{"compound": "NbBeB", "space_group": "P-6m2", "system": "(11-22) surface plane", "method": "r2SCAN", "surface energy [J/m2]": 3.59}
{"compound": "Cs2LaF5", "space_group": "Cmcm", "system": "(112) surface", "method": "r2SCAN", "surface energy [J/m2]": 0.29}
{"compound": "W4Tc", "space_group": "R-3m", "system": "(02-21) surface plane", "method": "r2SCAN", "surface energy [J/m2]": 3.55}
{"compound": "NbO2", "space_group": "P2_1/c", "system": "(011) surface plane", "method": "r2SCAN", "surface energy [J/m2]": 1.12}
{"compound": "MnCr2VTe6", "space_group": "P-31m", "system": "(0001) surface plane", "method": "r2SCAN", "surface energy [J/m2]": 0.46}
{"compound": "CdInSbTe", "space_group": "R3m", "system": "(01-18) surface plane", "method": "r2SCAN+rVV10", "surface energy [J/m2]": 0.41}
{"compound": "NiO2", "space_group": "P4_2/mnm", "system": "(310) surface plane", "method": "r2SCAN", "remark": "perhaps lowered by a distortion", "surface energy [J/m2]": 1.00}
{"compound": "TaCoAs2", "space_group": "P6_3/mmc", "system": "(20-21) surface plane, nonmagnetic calculation", "method": "r2SCAN", "surface energy [J/m2]": 1.54}